Relaxed structures from a DFT study of C on O's site next to Li on Ga's site in Ga2O3 (C2/m); at a 6-fold site of Ga, 3-fold site of O and a 4-fold site of O

They can include metastable forms, forms that only their symmetry keeps from distorting, and reference structures, such as a clean host or a free molecule. Many lattices were held, and may come from another functional. Learned potentials proposed many of the starting structures, and made any amorphous part.

A supercell with the defect (1 C, 31 Ga, 1 Li and 47 O atoms, charge +2), relaxed in r2SCAN:
80
Lattice="-7.5171 -1.5199 5.6388 -6.1283 7.5996 -0.0022 -4.7395 -7.5996 -5.6432" pbc="T T T"
O -8.873 -3.024 -5.286
Ga -7.019 -6.046 -4.593
Ga -7.013 -3.019 -4.59
O -5.117 -6.078 -4.456
O -11.088 -1.36 -4.107
Ga -10.169 -2.955 -3.944
Ga -10.073 0.182 -3.939
O -7.368 -4.526 -3.455
O -7.361 -7.551 -3.439
O -7.396 -1.482 -3.426
O -9.506 2.658 -2.575
C -9.23 1.414 -2.434
O -9.708 -6.092 -2.296
O -9.718 -3.015 -2.154
O -3.527 -1.596 -2.129
Ga -6.625 1.444 -1.859
Ga -6.79 -4.611 -1.709
Ga -6.869 -1.582 -1.666
Ga -12.917 0.038 -1.706
Ga -6.868 4.525 -1.656
Ga -12.915 -3.006 -1.592
O -11.892 1.511 -1.527
O -11.982 -4.58 -1.389
O -5.791 -3.077 -1.416
O -11.898 -1.477 -1.352
O -5.817 -0.086 -1.37
O -8.525 1.104 -1.386
O -5.883 2.995 -1.322
Ga -10.044 -7.609 -1.126
Ga -10.035 -4.621 -1.118
Ga -3.906 -0.007 -1.026
Ga -3.985 -2.932 -0.818
Ga -10.113 -1.706 -0.781
O -8.143 -4.584 -0.394
O -14.303 -3.043 -0.356
O -14.273 -0.016 -0.443
Li -10.467 1.511 -0.417
O -8.193 -1.577 -0.339
O -2.058 -0.009 -0.338
O -8.175 4.562 -0.317
O -10.203 -6.102 0.242
O -16.347 -1.489 0.303
O -4.139 1.534 0.329
O -10.233 -3.176 0.441
O -4.108 -1.455 0.42
O -10.179 -0.157 0.413
O -10.165 3.162 0.41
Ga -14.441 -1.55 0.946
Ga -14.386 1.506 0.917
Ga -8.318 -3.141 1.081
Ga -8.28 6.187 1.099
Ga -8.405 -0.165 1.181
Ga -8.377 3.223 1.191
Ga -11.674 -6.077 1.335
O -6.427 -3.033 1.342
O -6.514 0.037 1.274
O -12.451 1.511 1.26
O -12.616 -4.55 1.415
O -12.539 -1.589 1.378
O -6.472 3.121 1.373
Ga -5.504 1.563 1.602
Ga -5.496 -1.473 1.66
Ga -11.57 -0.056 1.66
Ga -11.554 3.066 1.681
Ga -11.559 -3.092 1.764
O -14.666 -0.004 2.051
O -8.691 1.536 2.073
O -8.648 -4.664 2.195
O -8.715 -1.647 2.28
O -8.67 4.703 2.288
O -11.128 -0.013 3.434
O -11.1 3.032 3.445
O -11.14 6.058 3.407
Ga -8.276 1.522 3.911
Ga -8.202 -1.547 4.052
O -7.241 0.016 4.149
O -13.384 4.509 4.323
Ga -11.462 1.526 4.606
Ga -11.477 4.559 4.593
O -9.583 1.541 5.248

A supercell with the defect (1 C, 31 Ga, 1 Li and 47 O atoms, charge +2), relaxed in HSE06:
80
Lattice="-7.5171 -1.5199 5.6388 -6.1283 7.5996 -0.0022 -4.7395 -7.5996 -5.6432" pbc="T T T"
O -8.87 -3.022 -5.274
Ga -7.018 -6.042 -4.59
Ga -7.008 -3.019 -4.587
O -5.117 -6.074 -4.469
O -11.08 -1.363 -4.112
Ga -10.082 0.18 -3.97
Ga -10.171 -2.956 -3.94
O -7.343 -4.524 -3.453
O -7.331 -7.547 -3.437
O -7.366 -1.485 -3.425
O -9.502 2.63 -2.603
C -9.241 1.393 -2.461
O -9.732 -6.092 -2.306
O -9.74 -3.018 -2.149
O -3.559 -1.592 -2.124
Ga -6.626 1.446 -1.878
Ga -6.784 -4.603 -1.706
Ga -6.868 -1.574 -1.661
Ga -12.908 0.042 -1.704
Ga -6.867 4.522 -1.652
Ga -12.906 -3 -1.587
O -11.903 1.518 -1.516
O -11.988 -4.576 -1.387
O -5.798 -3.07 -1.406
O -5.83 -0.076 -1.365
O -8.531 1.078 -1.429
O -11.894 -1.473 -1.348
O -5.897 2.989 -1.32
Ga -10.042 -7.608 -1.137
Ga -10.037 -4.626 -1.126
Ga -3.915 -0.001 -1.026
Ga -3.995 -2.918 -0.799
Ga -10.115 -1.715 -0.763
O -14.273 -0.013 -0.46
O -8.145 -4.587 -0.402
O -14.3 -3.039 -0.364
Li -10.477 1.513 -0.407
O -8.197 -1.581 -0.343
O -2.065 -0.013 -0.346
O -8.184 4.561 -0.325
O -10.203 -6.102 0.234
O -16.341 -1.491 0.3
O -4.138 1.538 0.339
O -4.113 -1.448 0.433
O -10.173 -0.158 0.428
O -10.165 3.171 0.425
O -10.23 -3.173 0.459
Ga -14.433 -1.552 0.941
Ga -14.378 1.507 0.909
Ga -8.315 -3.143 1.087
Ga -8.276 6.194 1.103
Ga -8.404 -0.166 1.194
Ga -8.375 3.233 1.2
Ga -11.672 -6.082 1.321
O -6.424 -3.035 1.341
O -6.515 0.035 1.277
O -12.439 1.511 1.255
O -12.604 -4.559 1.41
O -12.528 -1.592 1.371
O -6.47 3.125 1.369
Ga -5.514 1.565 1.593
Ga -5.506 -1.474 1.66
Ga -11.574 -0.057 1.66
Ga -11.561 3.066 1.684
Ga -11.566 -3.097 1.768
O -14.632 -0.004 2.032
O -8.671 1.542 2.078
O -8.621 -4.665 2.196
O -8.694 -1.646 2.284
O -8.645 4.71 2.292
O -11.159 -0.011 3.435
O -11.131 3.034 3.448
O -11.164 6.058 3.404
Ga -8.27 1.523 3.916
Ga -8.203 -1.548 4.056
O -7.251 0.014 4.154
O -13.393 4.509 4.329
Ga -11.469 1.528 4.607
Ga -11.484 4.561 4.592
O -9.589 1.543 5.236

A supercell with the defect (1 C, 31 Ga, 1 Li and 47 O atoms, charge +2), relaxed in PBEsol:
80
Lattice="-7.5171 -1.5199 5.6388 -6.1283 7.5996 -0.0022 -4.7395 -7.5996 -5.6432" pbc="T T T"
O -8.874 -3.023 -5.285
Ga -7.019 -6.046 -4.586
Ga -7.014 -3.019 -4.586
O -5.116 -6.081 -4.473
O -11.084 -1.358 -4.102
Ga -10.169 -2.952 -3.939
Ga -10.069 0.183 -3.941
O -7.376 -4.526 -3.452
O -7.367 -7.552 -3.435
O -7.402 -1.482 -3.425
O -9.5 2.655 -2.588
C -9.214 1.408 -2.46
O -9.701 -6.093 -2.3
O -9.712 -3.014 -2.151
O -3.522 -1.597 -2.127
Ga -6.616 1.444 -1.866
Ga -6.788 -4.609 -1.709
Ga -6.872 -1.579 -1.667
Ga -12.914 0.044 -1.705
Ga -6.871 4.522 -1.657
Ga -12.911 -3.004 -1.59
O -11.889 1.515 -1.533
O -11.984 -4.579 -1.387
O -5.795 -3.073 -1.416
O -5.819 -0.086 -1.369
O -8.522 1.081 -1.406
O -11.899 -1.474 -1.348
O -5.887 2.993 -1.316
Ga -10.044 -7.609 -1.133
Ga -10.035 -4.622 -1.124
Ga -3.906 -0.007 -1.028
Ga -3.991 -2.928 -0.81
Ga -10.115 -1.706 -0.775
O -8.143 -4.583 -0.394
O -14.301 -3.043 -0.356
O -14.272 -0.014 -0.443
Li -10.457 1.511 -0.429
O -8.193 -1.576 -0.334
O -2.059 -0.011 -0.336
O -8.178 4.56 -0.315
O -10.205 -6.102 0.235
O -16.347 -1.492 0.295
O -4.14 1.534 0.33
O -10.236 -3.176 0.446
O -4.11 -1.452 0.423
O -10.175 -0.151 0.414
O -10.166 3.16 0.412
Ga -14.442 -1.551 0.945
Ga -14.385 1.506 0.916
Ga -8.319 -3.141 1.087
Ga -8.276 6.189 1.105
Ga -8.404 -0.165 1.192
Ga -8.377 3.226 1.2
Ga -11.68 -6.079 1.324
O -6.426 -3.034 1.341
O -6.513 0.038 1.271
O -12.45 1.509 1.261
O -12.616 -4.552 1.42
O -12.539 -1.587 1.384
O -6.471 3.124 1.376
Ga -5.506 1.565 1.601
Ga -5.5 -1.473 1.66
Ga -11.567 -0.056 1.663
Ga -11.557 3.064 1.684
Ga -11.563 -3.093 1.769
O -14.685 -0.003 2.049
O -8.698 1.538 2.077
O -8.652 -4.666 2.195
O -8.723 -1.648 2.284
O -8.674 4.706 2.292
O -11.125 -0.011 3.436
O -11.097 3.033 3.446
O -11.136 6.058 3.404
Ga -8.274 1.522 3.915
Ga -8.203 -1.548 4.054
O -7.243 0.014 4.138
O -13.389 4.506 4.325
Ga -11.462 1.528 4.605
Ga -11.481 4.561 4.59
O -9.584 1.543 5.25

A supercell with the defect (1 C, 31 Ga, 1 Li and 47 O atoms, charge +2), relaxed in RPBE:
80
Lattice="-7.5171 -1.5199 5.6388 -6.1283 7.5996 -0.0022 -4.7395 -7.5996 -5.6432" pbc="T T T"
O -8.885 -3.027 -5.302
Ga -7.022 -6.052 -4.576
Ga -7.031 -3.018 -4.574
O -5.112 -6.087 -4.451
O -11.088 -1.349 -4.077
Ga -10.17 -2.95 -3.947
Ga -10.05 0.189 -3.884
O -7.42 -7.561 -3.429
O -7.422 -4.529 -3.442
O -7.471 -1.471 -3.413
O -9.507 2.695 -2.538
C -9.204 1.445 -2.404
O -9.659 -6.094 -2.299
O -9.669 -3.009 -2.166
O -3.464 -1.611 -2.143
Ga -6.611 1.439 -1.84
Ga -6.785 -4.623 -1.71
Ga -6.874 -1.589 -1.673
Ga -12.924 0.039 -1.708
Ga -6.872 4.522 -1.664
Ga -12.923 -3.014 -1.597
O -11.867 1.501 -1.558
O -11.978 -4.584 -1.398
O -5.788 -3.081 -1.435
O -11.905 -1.482 -1.361
O -5.799 -0.1 -1.386
O -8.523 1.135 -1.327
O -5.867 2.998 -1.328
Ga -10.043 -7.609 -1.125
Ga -10.027 -4.616 -1.13
Ga -3.883 -0.017 -1.04
Ga -3.973 -2.955 -0.845
Ga -10.111 -1.695 -0.806
O -8.131 -4.581 -0.386
O -14.264 -0.014 -0.421
Li -10.462 1.504 -0.433
O -14.298 -3.045 -0.343
O -8.187 -1.568 -0.337
O -2.04 -0.013 -0.327
O -8.161 4.554 -0.31
O -10.215 -6.099 0.245
O -16.365 -1.487 0.305
O -4.142 1.528 0.315
O -10.246 -3.176 0.422
O -4.11 -1.467 0.403
O -10.191 -0.144 0.385
O -10.173 3.139 0.382
Ga -14.398 1.508 0.932
Ga -14.456 -1.547 0.958
Ga -8.328 -3.138 1.089
Ga -8.282 6.178 1.111
Ga -8.412 -0.16 1.176
Ga -8.384 3.208 1.187
Ga -11.687 -6.07 1.343
O -6.515 0.045 1.254
O -12.46 1.513 1.27
O -12.632 -4.542 1.441
O -6.432 -3.03 1.352
O -12.553 -1.582 1.402
O -6.475 3.118 1.375
Ga -5.492 1.565 1.606
Ga -5.489 -1.466 1.656
Ga -11.559 -0.053 1.662
Ga -11.544 3.069 1.68
Ga -11.553 -3.086 1.764
O -14.73 -0.002 2.081
O -8.739 1.531 2.07
O -8.706 -4.665 2.2
O -8.767 -1.642 2.281
O -8.721 4.689 2.29
O -11.057 -0.014 3.425
O -11.033 3.033 3.433
O -11.092 6.062 3.4
Ga -8.285 1.52 3.904
Ga -8.2 -1.547 4.045
O -7.234 0.016 4.115
O -13.376 4.505 4.307
Ga -11.442 1.525 4.593
Ga -11.469 4.561 4.581
O -9.567 1.542 5.266
